First-principles data

compound  system  method  remark  result
oxygen-vacancy–nitrogen complex near the interface of an amorphous HfO2 film on amorphous SiO2  within non-crystalline HfO2, 1.2 Å from interface no. 1  r2SCAN  one site in one model; a metastable level in HSE06; a nearby site is lower; a lower state of another sort isn't counted; includes a wider rearrangement of the stack; an unsure charge correction; the same calculation in HSE06 missed its lab check  +4/+3 CTL referenced to the VBM of amorphous HfO2 0.73 eV
interstitial O near the a-HfO2/a-Al2O3 interface  located 0.1 Å from interface 2 within a-Al2O3, at q = 0 bonded to 1 Al + 2 Hf + 1 O, at q = -2 bonded to 1 Al + 2 Hf  TASK  one site in one model; a metastable level in HSE06; not converged with the cell's size; the same calculation in HSE06 missed its lab check  0/-1 CTL referenced to the VBM of amorphous HfO2 1.09 eV; -1/-2 CTL referenced to the VBM of amorphous HfO2 0.73 eV